DFT results

Calculations on the neutral Sb vacancy (V(Sb)) in Au5Sb in #155 (24-atom cell, Sb-rich growth conditions) with PBE (remark: doubtful: it includes the strain energy of another functional's geometry) yield an E_form of 0.37 eV.
Calculations on Ge incorporated on the Al sublattice (Ge(Al)) (site 2 of 2) in Al2Ga3As5 in #8 (site fraction 1/6) with PBEsol yield a computed E_LUMO − E_HOMO of 0.000 eV.